{"compound": "ZnPbSe2", "space_group": "No. 160", "system": "sheet, 2 layers thick", "method": "MS2", "EA [eV]": 4.63}